First-principles data

Q: What does r2SCAN shifted to the HSE06 gap give for Cr$_4$CoNiS$_8$ [F$\bar{4}$3m]?
A: The α$_{direct}$ at λ = 589 nm is 30 per μm and the photovoltaic efficiency limit of a 0.5 μm film from direct optical transitions is 19.0 %.